compound & space group & case & theory & remark & result \\
\hline
the reaction W(CO)6(g) + 6 CH3OH(g) → W(s) + 12 HCHO(g) & - & - & rev-vdW-DF2 & this method missed its lab check, putting depositions too far uphill & electronic contribution to the reaction energy 9.46 eV; reaction free energy at 200 °C with each gas at 1 bar 5.14 eV; reaction free energy at 300 °C with each gas at 1 bar 4.44 eV; reaction free energy at 400 °C with each gas at 1 bar 3.74 eV \\
the reaction ZrCpCl2* → ZrCpCl* + Cl* on Al-terminated D023-ZrAl3(110) & - & - & rev-vdW-DF2 & - & zirconium-chlorine distance in the activated complex (bond being broken) 3.45 Å; magnitude of the TS imaginary frequency with the slab atoms held fixed 79 cm^-1; q$_{Bader}$(ads) at the TS -0.76 e; zero-point energy correction to the forward activation energy -0.02 eV \\
gaseous Mg(OAc)2 & - & name: bis(acetato)magnesium & G0W0@ωB97X-D3(BJ)//ωB97X-D3(BJ) & not checked against measurements & binding energy of occupied level 2, counted from the highest, with levels of like energy grouped 11.8 eV; binding energy of occupied level 3, counted from the highest, with levels of like energy grouped 12.5 eV; binding energy of occupied level 4, counted from the highest, with levels of like energy grouped 14.0 eV; binding energy of occupied level 5, counted from the highest, with levels of like energy grouped 14.6 eV; binding energy of occupied level 6, counted from the highest, with levels of like energy grouped 16.2 eV; binding energy of occupied level 7, counted from the highest, with levels of like energy grouped 16.5 eV \\
HfO$_2$ (polar orthorhombic Pca2₁) doped with La on 12.5% of the cation sublattice and charge-balanced by vacancies on 3.12% of O sites & - & (001)-oriented film at -2% biaxial strain, single Hf$_{28}$La$_4$O$_{62}$ special quasirandom structure, lowest unconstrained polarization-switching path found for 32 formula units & PBEsol & not checked against measurements; the polar phase is strongly distorted & transition-state energy for polarization switching, relative to the initial polar state 76.5 meV per formula unit \\
TiSi$_2$O$_6$ with an amorphous structure & - & one H2O molecule & r²SCAN on r²SCAN+rVV10 geometries & not checked against measurements; a learned potential made the glass & solution energy E$_{sol}$ at the lowest-energy site (gas-phase reference, negative = bound, median over 5 simulation cells) -0.90 eV \\
α-cristobalite SiO2(101) with 4.9 single silanols per nm² & - & band of the O-H stretch of hydrogen-bonded OH bonded to Si (one mode per cell) at the reacting site after the step O-SiMe3* + MgCp2 → O-Mg(C5H5)* + Si(C5H5)Me3 (earlier: SiMe3(NMe2) binds at O-H and loses NMe2 as HNMe2), 1.6 nm² cell & r²SCAN+rVV10 & such values missed their lab check in r2SCAN+rVV10; the product may have lower forms & band position (harmonic approximation) 3556 cm^-1; ω$_{harm}$ (D in place of H) 2592 cm^-1 \\
amorphous oxide with a metal composition of In:Ga:Zn = 4:1:1 & - & O atom (of a hydroxyl; neighbours In at 2.09 Å (which has 6 O), In at 2.19 Å (5 O); H at 0.976 Å; 0.98 Å from the defect) at interstitial H (charge +1; as a hydroxyl; nearest metals Zn at 2.5 Å, In at 2.6 Å, In at 2.6 Å, In at 3.3 Å and Zn at 3.4 Å) & LAK ΔSCF on r²SCAN geometries & a learned potential made the glass; without the cell's charged background, about 0.2 eV higher per unit of positive charge & O 1s binding energy relative to the average for oxygen in the defect-free film 0.95 eV \\
the reaction Ru(C2H5)Cl(CO)3* + H* → RuCl(CO)3* + C2H6* on Al/Ru-terminated RuAl(110) & - & - & harmonic transition-state theory on r²SCAN+rVV10//rev-vdW-DF2 & the same calculation in rev-vdW-DF2 missed its lab check on barriers; a ligand is bound by another atom than usual; the energy of spin polarization is rev-vdW-DF2's; may be too high, as its change with spin is borrowed; the slab's lower magnetic state isn't used & log10 of the forward rate constant in site⁻¹ s⁻¹ at 200 °C and unit coverages -9.3; log10 of the forward rate constant in site⁻¹ s⁻¹ at 300 °C and unit coverages -5.0; log10 of the forward rate constant in site⁻¹ s⁻¹ at 400 °C and unit coverages -2.0 \\
glassy Ga$_2$O$_3$ & - & Ga atom (bonded to 4 O; 3.31 Å from the defect) at an O vacancy (charge +2; the missing O was bonded to 3 Ga; nearest metals Ga at 2.3 Å, Ga at 2.3 Å, Ga at 2.5 Å, Ga at 3.1 Å and Ga at 3.1 Å) & r²SCAN & such values missed their lab check; a learned potential made the glass & ⁷¹Ga QCC (C_Q) 28.9 MHz; η$_Q$ 0.67 \\
planar-constrained hexagonal h-ZnO doped with In on 8.33% of cation sites and charge-balanced by 4.17% cation vacancies & - & fully relaxed Zn$_{42}$In$_4$O$_{48}$ supercell, one special quasi-random structure & HSE06 on r²SCAN+rVV10 geometries & not checked against measurements & E$_{VBM}$ − E$_{VBM}$(wurtzite), aligned at the anions -0.13 eV; conduction band minimum relative to that of the wurtzite phase, anion-aligned 0.06 eV \\
normal spinel MgAl$_2$O$_4$ & - & Zr replacing Mg (Zr$_{\mathrm{Mg}}$) & r²SCAN & the spin is unsure & number of unpaired electrons per defect of charge +2 0.0; number of unpaired electrons per defect of charge +1 1; number of unpaired electrons per defect of charge 0 2; local magnetic moment on the Zr atom in charge state +1, within its PAW sphere 0.74 μB; local magnetic moment on the Zr atom in charge state 0, within its PAW sphere 1.32 μB \\
gaseous TiCpCl2I & - & - & ωB97X-D3(BJ) & - & magnitude of the dipole moment 4.74 D \\
cubic BAs & F-43m, #216 & Zr interstitial (Zr$_{\mathrm{i}}$), in the energetically most favorable arrangement on its migration route & HSE06 & not checked against measurements & lowest principal value of the force dipole tensor at defect charge q = 0 (positive when it dilates the crystal) 13.2 eV; second-largest principal component of the elastic dipole tensor for charge state 0 (positive if the defect expands the lattice) 13.2 eV; largest principal value of the elastic dipole tensor in charge state 0 (positive for lattice expansion) 51.6 eV \\
Bi on Zr's site in amorphous ZrB2 & - & mean over sites & PBEsol on r²SCAN geometries & not checked against measurements; a learned potential made the glass & substitutional defect formation energy (bulk Bi and bulk Zr reservoirs) 4.60 eV \\
w-AlN & - & complex formed by Ti replacing Al and O replacing N (Ti$_{\mathrm{Al}}$–O$_{\mathrm{N}}$), charge +1, spin 1/2, about Cs symmetry, nucleus: Al with 4 N at 1.89 to 1.90 Å, 3.18 Å from the atom with the most spin, mean of 2 alike & HSE06 & - & ²⁷Al quadrupolar coupling constant 1.28 MHz; quadrupolar asymmetry parameter η$_Q$ 0.14; site spin magnetisation (Voronoi-cell integration) 0.004 electrons; p contribution to the site's PAW-sphere spin magnetisation 0.001 electrons \\
gaseous V2F10 in the saturated vapor over solid VF5 & - & chain structure, space group Pnma, 8 formula units per primitive cell & rev-vdW-DF2 & this method missed its lab check on differences between like compounds; melting and decomposition are ignored; this functional's sublimation energies depend on the pseudopotentials & mole fraction at the temperature giving a vapor pressure of 1 Torr 2.1e-06 \\